Calculated properties

formula	space group	method	remark	result
K3Re2NCl10	I4/mmm	r2SCAN+rVV10	-	mean atomic volume 25.8 A^3/atom
GdGa2	P6/mmm	r2SCAN	-	reflection dip wavelength λ_dip 560 nm; reflectance at the local minimum of the reflection spectrum 42 %
V2CrRu	P4/mmm	r2SCAN	-	saturation magnetization 0.007 T; spin polarization of the density of states at the Fermi level 58 %
Y2Rh2Sn3 intermetallic	C2/m	r2SCAN	-	4d orbital population per Y atom (occupied states) 2.0; occupied Y 4d band centre relative to E_F -2.21 eV; 4d orbital population per Rh atom (occupied states) 8.5; occupied Rh 4d band centre relative to E_F -2.53 eV; 5s orbital population per Sn atom (occupied states) 1.3; occupied Sn 5s band centre relative to E_F -7.99 eV
K2Na2CeS4	C2/m	r2SCAN+rVV10	-	electron DOS effective mass 35 m0; effective conduction band density of states (300 K) 5.1e+21 cm^-3; energy separation to the next conduction band 0.01 eV; effective mass of holes 3.5 m0; valence-band density-of-states effective mass 4.9 m0; hole effective density of states (Nv) at room temperature 2.7e+20 cm^-3
C11H10MoNO4Pt	P-1	HSE06	-	computed band gap 2.44 eV
Ca2Au2Sn intermetallic	C2/c	r2SCAN	-	ρλ figure of merit along the worst transport axis 49.5 ×10⁻¹⁶ Ω m²
barium iridium gallium arsenide BaIr2GaAs	I4mm	r2SCAN	-	ratio of absorption cross-section to particle volume for a small sphere suspended in water at wavelengths of 400 to 700 nm 16 μm²/μm³; ratio of absorption cross-section to particle volume for a small sphere suspended in water at wavelengths of 700 to 1350 nm 5.5 μm²/μm³
niobium gallium carbide Nb4GaC2	R-3m	r2SCAN	-	ratio of absorption cross-section to particle volume for a small sphere suspended in water at wavelengths of 400 to 700 nm 12 μm²/μm³; ratio of absorption cross-section to particle volume for a small sphere suspended in water at wavelengths of 700 to 1350 nm 5.0 μm²/μm³
sodium holmium chromium oxide NaHoCr2O8	I-4m2	r2SCAN	4f levels left out	E_above_hull 0.0 meV/atom; density ρ 4.47 g/cc
AgAlSnS4	I-4	r2SCAN	-	E_above_hull 28 meV/atom; cohesive energy 3.78 eV/atom; density ρ 3.75 g/cc; DFT+SOC formation energy -0.702 eV/atom
CuAgIn4 intermetallic	I4/mcm	r2SCAN	-	reflectivity (450 nm) 80 %; reflectivity (550 nm) 81 %; reflectivity (633 nm) 80 %; reflectivity (650 nm) 79 %